With B3LYP-D4/C-PCM, we obtain for the second transition state in the aqueous cleavage of the B-N bond of B(NH2)(OH)-NHB(NH2)2 (a cluster model of boron nitride) by acid hydrolysis with H3O⁺ (3 further explicit waters, etchant at 1 mol/L, associative path; at this point: 2 H transfers) a B-N distance (bond to the leaving group) of 1.501 Å and a magnitude of the imaginary frequency of 704 cm-1.

Calculations on the third transition state in the aqueous cleavage of the B-N bond of B(OH)2-NHB(NH2)2 (a cluster model of boron nitride) by HF with H3O⁺ (3 further explicit waters, etchant at 1 mol/L, its parts already together, associative path; at this point: B-N breaks) with B3LYP-D4/C-PCM yield a B-N distance (bond to the leaving group) of 2.067 Å and a magnitude of the imaginary frequency of 286 cm-1.

With B3LYP-D4/C-PCM, we obtain for the first transition state in the aqueous cleavage of the B-N bond of B(NH2)(OH)-NHB(NH2)2 (a cluster model of boron nitride) by F⁻ (3 further explicit waters, etchant at 1 mol/L, associative path; at this point: B-F forms) a B-N distance (bond to the leaving group) of 1.465 Å, a magnitude of the imaginary frequency of 225 cm-1, a B-F distance (forming bond) of 1.887 Å and an angle between the forming bond and the bond to the leaving group of 103 degrees.

With r²SCAN, we obtain for the B-N interstitial pair in Al (aluminum) [Fm3̄m] (supercell with 108 lattice sites) a B-N distance (in the most stable configuration found) of 3.27 Å.

Calculations on the second transition state in the aqueous cleavage of the B-N bond of B(NH2)(OH)-NHB(NH2)2 (a cluster model of boron nitride) by OH⁻ (3 further explicit waters, etchant at 1 mol/L, associative path; at this point: H transfer) with B3LYP-D4/C-PCM yield a B-N distance (bond to the leaving group) of 1.601 Å and a magnitude of the imaginary frequency of 978 cm-1.

With B3LYP-D4/C-PCM, we obtain for the first intermediate in the aqueous cleavage of the B-N bond of B(OH)2-NHSiH3 (a cluster model of SiBN) by HF (3 further explicit waters, etchant at 1 mol/L, associative path; at this point: adduct) a B-N distance (bond to the leaving group) of 1.523 Å, a B-F distance (new bond) of 1.451 Å and an angle between the new bond and the bond to the leaving group of 112 degrees.

With B3LYP-D4/C-PCM, we obtain for the first intermediate in the aqueous cleavage of the B-N bond of B(OH)2-NHB(NH2)2 (a cluster model of boron nitride) by OH⁻ (3 further explicit waters, etchant at 1 mol/L, associative path; at this point: adduct) a B-N distance (bond to the leaving group) of 1.520 Å.

With B3LYP-D4/C-PCM, we obtain for the second transition state in the aqueous cleavage of the B-N bond of B(OH)2-NHB(NH2)2 (a cluster model of boron nitride) by HF2⁻ (3 further explicit waters, etchant at 1 mol/L, associative path; at this point: 2 H transfers) a B-N distance (bond to the leaving group) of 1.535 Å and a magnitude of the imaginary frequency of 166 cm-1.